First-principles data

Within DFT-PBEsol, Zn diffusion along the coincidence interface between Ru (0001) and the Ti-terminated (111) face of TiN (16:13 surface unit cells, twist angle 13.9°, in-plane strain in TiN of 0.3% and 0.3%) (remark: the same calculation in r2SCAN missed its lab check; an idealized interface) is found to have a vacancy-mediated migration barrier of substitutional Zn on Ru sites along [2-1-10], as an Zn–vacancy pair of 2.20 eV and a vacancy-mediated migration barrier of substitutional Zn on Ru sites along [01-10], as an Zn–vacancy pair of 2.20 eV.